Simulation summary

SrPdGa<sub>11</sub> (#12) / DFT (r2SCAN) / zz component of the Sr electric-field-gradient tensor in its principal axis system 3.91 ×10²¹ V/m² / strontium electric field gradient (EFG) asymmetry parameter 0.45 / size of the Sr NMR quadrupolar coupling C<sub>Q</sub> 28.8 MHz / highest Sr NQR frequency 4.73 MHz
Sc2Ir5InSi2 (P4/mbm) / DFT (r2SCAN) / DOS at E<sub>F</sub> with SOC 0.27 per eV per atom
YIrBi (#216) / r2SCAN+rVV10 / formation energy per atom -0.7 eV atom⁻¹
BiTeO<sub>4</sub>F (#12) / DFT (r2SCAN) / mean Bader effective charge Q<sub>B</sub> of Bi 2.24 e / mean Bader effective charge Q<sub>B</sub> of Te 3.21 e / mean Bader effective charge Q<sub>B</sub> of O -1.17 e / mean Bader effective charge Q<sub>B</sub> of F -0.75 e
Ag<sub>2</sub>Cu<sub>2</sub>F<sub>7</sub> (#227) / DFT (r2SCAN) / shortest Cu–F distance 1.96 Å / shortest Ag–F distance 2.24 Å
Y<sub>4</sub>SnGeC (#63) / DFT (r2SCAN) / ε<sub>2</sub> at 0.5 eV excluding the intraband (Drude) term 21 / ε<sub>2</sub> at 0.75 eV excluding the intraband (Drude) term 22 / ε<sub>2</sub> at 1 eV excluding the intraband (Drude) term 17 / ε<sub>2</sub> at 1.25 eV excluding the intraband (Drude) term 15 / ε<sub>2</sub> at 1.5 eV excluding the intraband (Drude) term 15 / ε<sub>2</sub> at 2 eV excluding the intraband (Drude) term 18
Sr<sub>2</sub>Ga<sub>2</sub>Si (#12) / DFT (r2SCAN) / real part of the dielectric function at 633 nm 5.5 / imaginary part of the dielectric constant at a wavelength of 633 nm 16
Ho2Ni2Al (Immm) / DFT (r2SCAN) / size of the Al NMR quadrupolar coupling C<sub>Q</sub> 7.21 MHz / highest Al NQR frequency 2.04 MHz
Mg<sub>3</sub>Rh<sub>2</sub> (#127) / DFT (r2SCAN) / resistivity × MFP, worst axis 66.1 ×10⁻¹⁶ Ω m²
CaYZn (I4mm) / DFT (r2SCAN) / bare Drude plasma energy 2.97 eV / lowest plasmon energy 11.37 eV / localized surface plasmon resonance quality factor −ε<sub>1</sub>/ε<sub>2</sub> at 633 nm 0.41 / α<sub>s</sub> (opaque sample) 39 % / daylight transmission at 10 nm thickness 36 % / hyperbolic bandwidth 0.00 eV
Ba2MgRuO6 (Fm-3m) / DFT (r2SCAN) / elastic modulus c<sub>11</sub> 214 GPa / elastic modulus c<sub>12</sub> 94.9 GPa / elastic modulus c<sub>44</sub> 92.0 GPa
BaSrAl4 (F-43m) / DFT (r2SCAN) / position of the reflectivity dip 400 nm / R at the reflectance dip 52 %
Sr<sub>2</sub>CuO<sub>2</sub>F<sub>2</sub> (#139) / DFT (r2SCAN) / linear pressure coefficient of E<sub>g</sub> 2.5 meV/GPa / computed band gap volume deformation potential -0.25 eV / computed dE_g^dir/d ln V -1.47 eV / logarithmic volume derivative of the magnetic moment 0.13 / bulk modulus under hydrostatic loading 101 GPa
CaAu11Si (C2/m) / DFT (r2SCAN) / L* (CIELAB colour) 84 / CIELAB a* (+ red, − green) 1 / b* (CIELAB color) 12 / CIELAB chroma 12
Zr<sub>6</sub>Co<sub>23</sub> (#225) / DFT (r2SCAN) / modulus of rigidity 88.0 GPa / Young's modulus E 226 GPa / Poisson's ratio σ 0.28 / volumetric mass density 8.35 g/cm³ / bulk modulus under hydrostatic loading 173 GPa / universal anisotropy factor A<sub>U</sub> 0.23
In<sub>3</sub>IBr<sub>2</sub> (#139) / r2SCAN+rVV10 / mean Bader effective charge Q<sub>B</sub> of In 0.68 e / mean Bader effective charge Q<sub>B</sub> of I -0.61 e / mean Bader effective charge Q<sub>B</sub> of Br -0.72 e
CeEu2TaO6 (P21/c) / r2SCAN+U / formation energy relative to the convex hull 20 meV/atom / volumetric mass density 8.17 g/cm³
Cd(OH)F (P212121) / DFT (r2SCAN) / zz component of the Cd electric-field-gradient tensor in its principal axis system -9.58 ×10²¹ V/m² / cadmium electric field gradient (EFG) asymmetry parameter 0.88 / zz component of the O electric-field-gradient tensor in its principal axis system 8.12 ×10²¹ V/m² / oxygen electric field gradient (EFG) asymmetry parameter 0.15 / size of the O NMR quadrupolar coupling C<sub>Q</sub> 5.02 MHz / highest O NQR frequency 1.50 MHz
C10H8O6Pb (C2/c) / r2SCAN+rVV10 / formation energy per atom -0.5 eV atom⁻¹
PdAu<sub>2</sub>Bi<sub>2</sub>Sb<sub>2</sub> (#12) / r2SCAN+rVV10 / hyperbolic bandwidth 0.00 eV / ⟨ε<sub>2</sub>^inter⟩ (800–2500 nm) 49
CaLa<sub>4</sub>Te<sub>5</sub> (#139) / r2SCAN+rVV10 / barycentre of the filled part of the Te 5p band referenced to the Fermi energy -3.94 eV
K<sub>3</sub>SrMn<sub>2</sub>Cl<sub>9</sub> (#164) / r2SCAN+U+rVV10 / shortest Mn–Cl distance 2.47 Å / shortest Sr–Cl distance 2.80 Å / shortest K–Cl distance 3.29 Å
Cu<sub>2</sub>MgF<sub>6</sub> (#58) / DFT (r2SCAN) / linear pressure coefficient of E<sub>g</sub> -50.2 meV/GPa / computed band gap volume deformation potential 2.60 eV / computed dE_g^dir/d ln V 2.50 eV / logarithmic volume derivative of the magnetic moment 0.02 / bulk modulus under hydrostatic loading 51.7 GPa
SrLa<sub>6</sub>Te<sub>8</sub> (#225) / r2SCAN+rVV10 / reflectivity for light of wavelength 450 nm 27 % / reflectivity for light of wavelength 550 nm 16 % / reflectivity for light of wavelength 633 nm 15 % / reflectivity for light of wavelength 650 nm 16 %